Computed values

Crystal & Space group & Theory & Result \\
\hline
Fe2Pt3Ti & Pmmm & DFT (r2SCAN) & net spin moment 1.02 μB/atom \\
CuIn5Y3 & P-62m & DFT (r2SCAN) & electric field gradient V_zz at Y -3.35 ×10²¹ V/m²; electric field gradient asymmetry η at the yttrium nucleus 0.30; electric field gradient V_zz at Cu -0.57 ×10²¹ V/m²; electric field gradient asymmetry η at the copper nucleus 0.00; Cu quadrupolar coupling magnitude 3.05 MHz; Cu NQR frequency ν_NQR (highest line) 1.52 MHz \\